DFT results

When chlorine on the bromine site in SbSBr (antimony sulfide bromide) [Pnma] (1/8 substitution) is calculated with MACE-MPA-0+D3(BJ) (machine-learned potential), the substitution energy is -0.17 eV.
We ran PBE on a (101)-oriented NiIn₂ surface [I4/mcm] (film 8.4 angstroms in thickness) and found that its work function is 4.21 eV.
When a neutral O vacancy (site 1 of 6) in Ba2SrTi3O9 [Pmm2] (30-atom cell, from the pure elements) is calculated with r2SCAN (remark: doubtful: it includes the strain energy of another functional's geometry), the formation energy is 5.92 eV.
We ran LDA (VWN) on a (112̄0)-oriented LiPd surface [P6̄m2] (film 8.2 angstroms in thickness) (remark: doubtful) and found that its electronic DOS in a window of about ±0.2 eV centered on the Fermi energy is 0.448 states/eV per atom.